Relaxed structures from a DFT study of the ligand transfer F* + TiCl4 → Cl* + TiFCl3, which hands Cl to a top Ga atom (originally bonded to 5 F) on amorphous GaF3

They can include metastable forms and reference structures, such as a clean host or a free molecule. Learned potentials proposed many of the starting structures, and made any amorphous part.

A slab (Cl4F72Ga24Ti), relaxed in r2SCAN+rVV10 with the first 37 atoms held:
101
Lattice="11.8 0 0 0 11.8 0 0 0 27.5" pbc="T T F"
F 5.499 10.3 6
F 2.721 4.565 6.251
F 8.123 4.655 6.911
F 0.906 1.278 6.956
F 5.497 5.391 7.026
F 10.036 0.454 7.3
F 3.39 7.111 7.346
F 7.75 7.463 7.412
Ga 3.699 5.171 7.524
F 10.577 3.028 7.554
Ga 5.578 10.918 7.602
F 7.37 11.511 7.599
F 5.22 0.968 7.843
Ga 7.06 5.948 7.872
F 0.721 6.88 7.936
F 3.733 10.646 8.023
Ga 11.488 1.407 8.189
F 8.195 2.291 8.338
F 4.308 3.477 8.263
Ga 9.163 3.945 8.331
F 10.085 5.64 8.307
F 1.759 9.291 8.547
Ga 8.721 0.465 8.625
Ga 2.305 7.481 8.839
F 2.752 1.047 8.898
F 10.232 8.165 8.928
F 5.935 9.578 8.884
F 2.911 5.622 9.138
F 5.808 6.727 9.138
F 9.158 10.447 9.086
Ga 2.246 11.035 9.052
F 0.512 11.544 9.05
Ga 4.396 1.905 9.258
F 7.716 4.903 9.253
Ga 11.276 6.661 9.362
F 0.51 2.511 9.515
F 10.194 1.097 9.606
F 3.759 8.145 9.848
F 0.3 5.088 9.869
F 9.927 3.698 10.011
F 4.73 0.192 10.177
F 7.653 0.416 10.176
F 5.977 2.322 10.189
F 1.02 7.488 10.22
Ga 5.634 8.205 10.253
F 7.621 8.174 10.31
Ga 9.257 9.057 10.253
F 3.537 2.842 10.618
F 2.748 10.673 10.81
Ga 11.592 3.594 10.869
F 10.136 6.68 10.94
F 10.875 9.138 11.197
F 8.058 3.097 11.445
F 5.31 9.64 11.372
F 1.57 1.202 11.481
Ga 7.022 1.504 11.564
F 5.988 4.687 11.617
F 1.457 3.824 11.691
F 5.421 7.131 11.807
F 8.719 9.966 11.8
F 11.037 2.168 11.937
Ga 4.36 11.214 11.856
F 2.997 5.988 11.992
F 11.096 11.411 12.172
F 6.094 0.038 12.288
Ga 2.723 2.586 12.291
F 10.86 4.581 12.301
F 8.501 0.836 12.594
F 3.839 1.103 12.571
Ga 4.75 5.533 12.719
F 0.365 6.828 12.651
F 8.553 5.564 12.835
Ga 0.332 0.989 12.892
Ga 7.413 4.068 12.937
Ga 10.362 6.277 12.868
Ga 10.301 9.843 12.928
F 6.305 2.487 13.008
F 2.371 8.416 12.974
F 3.856 3.829 13.083
F 9.746 8.028 13.26
F 3.75 10.416 13.368
Ga 2.039 6.586 13.553
F 1.485 11.532 13.618
F 1.518 2.252 13.705
F 0.098 9.475 13.832
F 8.613 3.036 14.02
F 6.2 5.062 13.961
F 3.904 6.367 14.148
Ga 2 9.818 14.125
F 1.326 4.985 14.24
F 9.463 10.863 14.199
Ga 9.043 1.116 14.315
F 10.881 1.19 14.297
F 10.691 5.896 14.64
Cl 1.476 7.461 15.556
F 8.145 0.927 15.758
F 2.417 10.164 15.758
Ti 0.268 5.183 16.034
Cl 10.931 3.319 16.169
Cl 2.079 4.516 17.071
Cl 11.071 6.314 17.62

A slab (Cl4F72Ga24Ti), relaxed in r2SCAN+rVV10 with the first 37 atoms held:
101
Lattice="11.8 0 0 0 11.8 0 0 0 27.5" pbc="T T F"
F 5.499 10.3 6
F 2.721 4.565 6.251
F 8.123 4.655 6.911
F 0.906 1.278 6.956
F 5.497 5.391 7.026
F 10.036 0.454 7.3
F 3.39 7.111 7.346
F 7.75 7.463 7.412
Ga 3.699 5.171 7.524
F 10.577 3.028 7.554
Ga 5.578 10.918 7.602
F 7.37 11.511 7.599
F 5.22 0.968 7.843
Ga 7.06 5.948 7.872
F 0.721 6.88 7.936
F 3.733 10.646 8.023
Ga 11.488 1.407 8.189
F 8.195 2.291 8.338
F 4.308 3.477 8.263
Ga 9.163 3.945 8.331
F 10.085 5.64 8.307
F 1.759 9.291 8.547
Ga 8.721 0.465 8.625
Ga 2.305 7.481 8.839
F 2.752 1.047 8.898
F 10.232 8.165 8.928
F 5.935 9.578 8.884
F 2.911 5.622 9.138
F 5.808 6.727 9.138
F 9.158 10.447 9.086
Ga 2.246 11.035 9.052
F 0.512 11.544 9.05
Ga 4.396 1.905 9.258
F 7.716 4.903 9.253
Ga 11.276 6.661 9.362
F 0.51 2.511 9.515
F 10.194 1.097 9.606
F 3.763 8.145 9.844
F 0.307 5.091 9.877
F 9.928 3.69 10.003
F 4.703 0.179 10.177
F 7.646 0.386 10.168
F 5.979 2.286 10.181
F 1.033 7.487 10.23
Ga 5.644 8.218 10.243
F 7.624 8.212 10.326
Ga 9.275 9.065 10.262
F 3.519 2.794 10.643
F 2.72 10.672 10.814
Ga 11.584 3.594 10.876
F 10.138 6.723 10.932
F 10.888 9.218 11.187
F 8.067 3.058 11.422
F 5.233 9.626 11.399
F 5.963 4.664 11.544
F 1.581 1.137 11.646
Ga 7.046 1.463 11.566
F 1.455 3.812 11.722
F 3.075 5.959 11.773
F 5.49 7.142 11.786
F 8.724 10.064 11.77
F 11.073 2.156 11.939
Ga 4.334 11.225 11.854
Ga 2.732 2.582 12.336
F 10.834 4.589 12.268
F 11.171 11.424 12.312
F 6.087 11.798 12.268
F 8.564 0.873 12.583
F 3.861 1.097 12.634
F 8.438 5.548 12.59
Ga 4.791 5.547 12.659
F 0.295 6.812 12.654
F 6.251 2.489 12.928
Ga 7.389 4.052 12.876
Ga 10.252 6.265 12.889
Ga 10.253 9.878 12.932
Ga 0.309 1.063 13.054
F 3.851 3.867 13.071
F 2.27 8.3 13.105
F 9.652 8.108 13.161
Ga 2.038 6.45 13.255
F 3.54 10.435 13.327
F 1.551 2.307 13.788
F 0.046 9.411 13.846
F 6.186 5.059 13.915
F 3.899 6.474 13.979
F 1.336 11.597 14.044
F 8.472 3.021 14.085
Ga 1.884 9.83 14.113
F 10.791 1.379 14.347
F 9.457 10.918 14.255
Ga 8.92 1.105 14.394
F 1.571 5.225 14.377
F 10.238 5.928 14.595
F 7.123 0.568 14.731
F 2.26 9.395 15.735
Cl 5.273 2.604 16.103
Cl 5.159 10.887 16.303
Ti 6.429 0.835 16.566
Cl 8.891 1.259 16.644
Cl 6.557 0.877 18.75

A slab (Cl4F72Ga24Ti), relaxed in r2SCAN+rVV10 with the first 37 atoms held:
101
Lattice="11.8 0 0 0 11.8 0 0 0 27.5" pbc="T T F"
F 5.499 10.3 6
F 2.721 4.565 6.251
F 8.123 4.655 6.911
F 0.906 1.278 6.956
F 5.497 5.391 7.026
F 10.036 0.454 7.3
F 3.39 7.111 7.346
F 7.75 7.463 7.412
Ga 3.699 5.171 7.524
F 10.577 3.028 7.554
Ga 5.578 10.918 7.602
F 7.37 11.511 7.599
F 5.22 0.968 7.843
Ga 7.06 5.948 7.872
F 0.721 6.88 7.936
F 3.733 10.646 8.023
Ga 11.488 1.407 8.189
F 8.195 2.291 8.338
F 4.308 3.477 8.263
Ga 9.163 3.945 8.331
F 10.085 5.64 8.307
F 1.759 9.291 8.547
Ga 8.721 0.465 8.625
Ga 2.305 7.481 8.839
F 2.752 1.047 8.898
F 10.232 8.165 8.928
F 5.935 9.578 8.884
F 2.911 5.622 9.138
F 5.808 6.727 9.138
F 9.158 10.447 9.086
Ga 2.246 11.035 9.052
F 0.512 11.544 9.05
Ga 4.396 1.905 9.258
F 7.716 4.903 9.253
Ga 11.276 6.661 9.362
F 0.51 2.511 9.515
F 10.194 1.097 9.606
F 3.763 8.145 9.845
F 0.306 5.09 9.877
F 9.927 3.69 10.004
F 4.705 0.174 10.168
F 7.646 0.39 10.167
F 5.975 2.286 10.189
F 1.032 7.487 10.23
Ga 5.645 8.217 10.244
F 7.624 8.212 10.325
Ga 9.276 9.066 10.262
F 3.512 2.802 10.634
F 2.72 10.672 10.814
Ga 11.583 3.594 10.876
F 10.139 6.723 10.933
F 10.892 9.218 11.185
F 8.067 3.059 11.428
F 5.233 9.623 11.4
F 1.576 1.14 11.645
Ga 7.047 1.463 11.57
F 5.97 4.663 11.55
F 1.453 3.816 11.723
F 3.078 5.961 11.777
F 5.493 7.14 11.786
F 8.729 10.061 11.771
Ga 4.334 11.224 11.847
F 11.072 2.159 11.943
Ga 2.73 2.585 12.329
F 10.835 4.59 12.27
F 11.176 11.425 12.313
F 6.088 11.795 12.26
F 8.572 0.876 12.579
F 3.864 1.102 12.607
F 8.442 5.546 12.606
Ga 4.794 5.544 12.662
F 0.302 6.815 12.651
F 6.255 2.487 12.938
Ga 7.391 4.05 12.882
Ga 10.259 6.268 12.892
Ga 10.263 9.877 12.93
Ga 0.308 1.066 13.058
F 3.852 3.865 13.068
F 2.278 8.306 13.114
F 9.658 8.108 13.161
Ga 2.043 6.457 13.258
F 3.551 10.443 13.331
F 1.553 2.31 13.786
F 0.057 9.415 13.848
F 6.185 5.048 13.923
F 3.906 6.477 13.979
F 1.34 11.604 14.046
F 8.47 3.011 14.099
Ga 1.896 9.839 14.12
F 9.46 10.911 14.249
Ga 8.918 1.1 14.393
F 10.788 1.381 14.352
F 1.573 5.238 14.386
F 10.253 5.944 14.601
F 7.111 0.534 14.679
F 2.282 9.415 15.741
Cl 4.505 0.861 15.922
Ti 6.509 0.222 16.521
Cl 6.565 9.866 16.47
Cl 8.849 1.151 16.64
Cl 6.429 0.711 18.652

A slab (Cl4F72Ga24Ti), relaxed in r2SCAN+rVV10 with the first 37 atoms held:
101
Lattice="11.8 0 0 0 11.8 0 0 0 27.5" pbc="T T F"
F 5.499 10.3 6
F 2.721 4.565 6.251
F 8.123 4.655 6.911
F 0.906 1.278 6.956
F 5.497 5.391 7.026
F 10.036 0.454 7.3
F 3.39 7.111 7.346
F 7.75 7.463 7.412
Ga 3.699 5.171 7.524
F 10.577 3.028 7.554
Ga 5.578 10.918 7.602
F 7.37 11.511 7.599
F 5.22 0.968 7.843
Ga 7.06 5.948 7.872
F 0.721 6.88 7.936
F 3.733 10.646 8.023
Ga 11.488 1.407 8.189
F 8.195 2.291 8.338
F 4.308 3.477 8.263
Ga 9.163 3.945 8.331
F 10.085 5.64 8.307
F 1.759 9.291 8.547
Ga 8.721 0.465 8.625
Ga 2.305 7.481 8.839
F 2.752 1.047 8.898
F 10.232 8.165 8.928
F 5.935 9.578 8.884
F 2.911 5.622 9.138
F 5.808 6.727 9.138
F 9.158 10.447 9.086
Ga 2.246 11.035 9.052
F 0.512 11.544 9.05
Ga 4.396 1.905 9.258
F 7.716 4.903 9.253
Ga 11.276 6.661 9.362
F 0.51 2.511 9.515
F 10.194 1.097 9.606
F 3.762 8.147 9.847
F 0.287 5.09 9.895
F 9.922 3.68 10.008
F 4.73 0.187 10.174
F 7.668 0.426 10.192
F 5.97 2.315 10.208
F 1.021 7.5 10.211
Ga 5.635 8.212 10.252
F 7.618 8.192 10.319
Ga 9.262 9.06 10.256
F 3.515 2.818 10.622
F 2.744 10.674 10.807
Ga 11.578 3.575 10.88
F 10.096 6.689 10.912
F 10.882 9.163 11.19
F 5.282 9.641 11.387
F 8.06 3.098 11.457
F 1.58 1.142 11.592
Ga 7.03 1.505 11.582
F 5.994 4.69 11.61
F 1.447 3.798 11.697
F 5.444 7.141 11.806
F 8.73 10.004 11.789
F 3.04 5.967 11.872
Ga 4.353 11.226 11.853
F 11.065 2.146 11.962
F 11.164 11.409 12.25
F 6.094 0.033 12.292
Ga 2.724 2.582 12.313
F 10.808 4.564 12.286
F 0.344 6.782 12.506
F 8.5 0.861 12.649
F 3.869 1.119 12.588
Ga 4.75 5.547 12.702
F 8.522 5.593 12.816
Ga 10.338 6.282 12.829
Ga 7.402 4.09 12.934
F 2.351 8.392 12.917
Ga 10.297 9.847 12.931
Ga 0.332 1.009 13.015
F 6.311 2.496 13.024
F 3.862 3.843 13.07
F 9.715 8.039 13.21
F 3.64 10.462 13.349
Ga 2.015 6.565 13.378
F 1.549 2.269 13.759
F 0.1 9.383 13.804
F 1.378 11.547 13.932
F 8.61 3.103 14.042
F 6.174 5.086 13.956
F 1.408 4.986 14.142
F 3.838 6.419 14.074
Ga 1.951 9.774 14.096
F 9.509 10.866 14.218
Ga 8.991 1.178 14.384
F 10.83 1.31 14.365
F 10.727 5.967 14.581
F 1.286 7.234 14.974
F 2.427 9.615 15.735
Ti 0.501 5.594 15.946
Cl 7.879 0.893 16.117
Cl 11.358 3.629 16.281
Cl 2.395 5.255 16.993
Cl 11.276 6.89 17.376

A slab (Cl4F72Ga24Ti), relaxed in r2SCAN+rVV10 with the first 37 atoms held:
101
Lattice="11.8 0 0 0 11.8 0 0 0 27.5" pbc="T T F"
F 5.499 10.3 6
F 2.721 4.565 6.251
F 8.123 4.655 6.911
F 0.906 1.278 6.956
F 5.497 5.391 7.026
F 10.036 0.454 7.3
F 3.39 7.111 7.346
F 7.75 7.463 7.412
Ga 3.699 5.171 7.524
F 10.577 3.028 7.554
Ga 5.578 10.918 7.602
F 7.37 11.511 7.599
F 5.22 0.968 7.843
Ga 7.06 5.948 7.872
F 0.721 6.88 7.936
F 3.733 10.646 8.023
Ga 11.488 1.407 8.189
F 8.195 2.291 8.338
F 4.308 3.477 8.263
Ga 9.163 3.945 8.331
F 10.085 5.64 8.307
F 1.759 9.291 8.547
Ga 8.721 0.465 8.625
Ga 2.305 7.481 8.839
F 2.752 1.047 8.898
F 10.232 8.165 8.928
F 5.935 9.578 8.884
F 2.911 5.622 9.138
F 5.808 6.727 9.138
F 9.158 10.447 9.086
Ga 2.246 11.035 9.052
F 0.512 11.544 9.05
Ga 4.396 1.905 9.258
F 7.716 4.903 9.253
Ga 11.276 6.661 9.362
F 0.51 2.511 9.515
F 10.194 1.097 9.606
F 3.761 8.147 9.847
F 0.292 5.087 9.869
F 9.921 3.687 10.009
F 4.736 0.183 10.165
F 7.671 0.424 10.193
F 5.973 2.313 10.202
F 1.021 7.488 10.221
Ga 5.634 8.207 10.256
F 7.619 8.184 10.319
Ga 9.262 9.06 10.257
F 3.526 2.825 10.619
F 2.747 10.675 10.809
Ga 11.584 3.586 10.868
F 10.124 6.699 10.927
F 10.882 9.154 11.199
F 8.054 3.105 11.444
F 5.295 9.641 11.384
F 1.564 1.162 11.553
Ga 7.033 1.508 11.579
F 5.963 4.693 11.612
F 1.458 3.804 11.663
F 5.414 7.137 11.812
F 8.728 9.99 11.79
Ga 4.363 11.227 11.843
F 11.04 2.17 11.958
F 2.988 6.001 11.996
F 11.148 11.41 12.217
F 6.097 0.04 12.29
Ga 2.716 2.582 12.298
F 10.845 4.593 12.274
F 8.502 0.865 12.647
F 3.854 1.114 12.572
Ga 4.725 5.544 12.722
F 0.348 6.848 12.652
F 8.522 5.595 12.775
Ga 10.341 6.289 12.843
Ga 7.394 4.101 12.915
Ga 10.305 9.849 12.936
Ga 0.313 1.017 12.97
F 6.313 2.5 13.018
F 3.854 3.827 13.077
F 2.389 8.379 13.072
F 9.733 8.04 13.245
F 3.68 10.461 13.347
Ga 2.007 6.562 13.576
F 1.523 2.28 13.729
F 0.129 9.438 13.817
F 1.419 11.592 13.848
F 8.614 3.115 14.024
F 6.185 5.088 13.953
F 1.312 4.905 14.088
Ga 1.983 9.848 14.123
F 3.87 6.342 14.172
F 9.488 10.835 14.216
F 10.831 1.227 14.345
Ga 8.994 1.207 14.378
F 10.627 5.872 14.6
F 11.137 3.478 15.428
Cl 1.337 7.215 15.643
F 2.454 9.895 15.776
Ti 0.222 4.929 15.854
Cl 7.895 0.912 16.117
Cl 1.952 4.032 16.863
Cl 10.903 5.674 17.583

A slab (ClF71Ga24), relaxed in r2SCAN+rVV10 with the first 37 atoms held:
96
Lattice="11.8 0 0 0 11.8 0 0 0 27.5" pbc="T T F"
F 5.499 10.3 6
F 2.721 4.565 6.251
F 8.123 4.655 6.911
F 0.906 1.278 6.956
F 5.497 5.391 7.026
F 10.036 0.454 7.3
F 3.39 7.111 7.346
F 7.75 7.463 7.412
Ga 3.699 5.171 7.524
F 10.577 3.028 7.554
Ga 5.578 10.918 7.602
F 7.37 11.511 7.599
F 5.22 0.968 7.843
Ga 7.06 5.948 7.872
F 0.721 6.88 7.936
F 3.733 10.646 8.023
Ga 11.488 1.407 8.189
F 8.195 2.291 8.338
F 4.308 3.477 8.263
Ga 9.163 3.945 8.331
F 10.085 5.64 8.307
F 1.759 9.291 8.547
Ga 8.721 0.465 8.625
Ga 2.305 7.481 8.839
F 2.752 1.047 8.898
F 10.232 8.165 8.928
F 5.935 9.578 8.884
F 2.911 5.622 9.138
F 5.808 6.727 9.138
F 9.158 10.447 9.086
Ga 2.246 11.035 9.052
F 0.512 11.544 9.05
Ga 4.396 1.905 9.258
F 7.716 4.903 9.253
Ga 11.276 6.661 9.362
F 0.51 2.511 9.515
F 10.194 1.097 9.606
F 3.766 8.147 9.845
F 0.307 5.087 9.873
F 9.932 3.688 10.003
F 4.716 0.178 10.176
F 7.646 0.397 10.177
F 5.964 2.295 10.2
F 1.037 7.485 10.23
Ga 5.648 8.217 10.245
F 7.626 8.212 10.321
Ga 9.28 9.065 10.262
F 3.509 2.803 10.63
F 2.724 10.676 10.814
Ga 11.586 3.592 10.879
F 10.154 6.736 10.928
F 10.906 9.237 11.17
F 8.069 3.036 11.399
F 5.24 9.63 11.399
F 5.987 4.65 11.545
F 1.584 1.15 11.645
Ga 7.024 1.47 11.571
F 1.458 3.819 11.722
F 3.105 5.953 11.774
F 5.507 7.138 11.784
F 8.736 10.064 11.762
Ga 4.333 11.224 11.851
F 11.074 2.167 11.975
F 6.078 0.009 12.299
Ga 2.737 2.594 12.33
F 10.841 4.599 12.261
F 11.195 11.446 12.3
F 8.458 5.579 12.549
F 8.497 0.836 12.637
F 3.868 1.108 12.611
Ga 4.82 5.539 12.665
F 0.324 6.812 12.652
Ga 7.437 4.073 12.856
Ga 10.275 6.278 12.887
Ga 10.283 9.881 12.918
F 6.324 2.486 12.996
Ga 0.33 1.064 13.068
F 3.881 3.855 13.061
F 9.677 8.111 13.141
F 2.315 8.288 13.128
Ga 2.064 6.441 13.255
F 3.553 10.447 13.334
F 1.566 2.311 13.791
F 0.089 9.397 13.806
F 6.229 5.064 13.905
F 8.634 3.101 13.984
F 3.922 6.452 13.987
Ga 1.905 9.826 14.121
F 1.346 11.598 14.051
F 9.531 10.913 14.228
F 1.589 5.192 14.348
Ga 8.987 1.188 14.366
F 10.826 1.394 14.41
F 10.252 5.939 14.591
F 2.28 9.425 15.749
Cl 7.846 0.927 16.088
